Calculated properties

| crystal | theory | result |
|---|---|---|
| elementary step BHOH* + * → BOH* + H* on Mo(321) | RPBE//rev-vdW-DF2 | energy barrier for the surface reaction from the adsorbed initial state 0.17 eV |
| the reaction CHCOH* → CCOH* + H* on Ru(10-11) | RPBE//rev-vdW-DF2 | energy barrier for the surface reaction from the adsorbed initial state 0.70 eV; saddle-point energy with respect to the gaseous reactant -2.36 eV |
| reaction Rh(Cp)* → Rh(cyclo[CCHCHCHCH])* + H* on Rh(111) | RPBE//rev-vdW-DF2 | energy barrier for the surface reaction from the adsorbed initial state 1.47 eV |
| CCHC* → CHC* + C* on Ir(211) | RPBE//rev-vdW-DF2 | energy barrier for the surface reaction from the adsorbed initial state 1.16 eV |